First-principles data

Formula; Symmetry; Case; Functional; Remark; Result
4H-SiC; P63mc; As on Si's site next to Be on Si's site, 4H polytype, charge 0, spin 1/2, on the hexagonal site of Si and the quasi-cubic site of Si, about C1 symmetry, nucleus: C with 3 Si at 1.86 Å, with the most spin; DD-PBE0 on HSE06 geometries; -; "carbon-13 contact hyperfine coupling 60.6 MHz; ¹³C anisotropic hyperfine parameter b (A∥ = a + 2b) 49.1 MHz; net spin within the atom's Voronoi cell 0.529 electrons"
cubic diamond (C); -; Ru_{C} center, charge +1, spin 1/2, about D2d symmetry, nucleus: C with 4 C at 1.53 to 1.54 Å, 5.05 Å from the atom with the most spin, mean of 4 alike; r²SCAN on HSE06 geometries; "not a gapped ground state in this method; in a test radical the isotropic part was over 25% off the all-electron value"; "carbon-13 contact hyperfine coupling 1.51 MHz; ¹³C anisotropic hyperfine parameter b (A∥ = a + 2b) 0.30 MHz"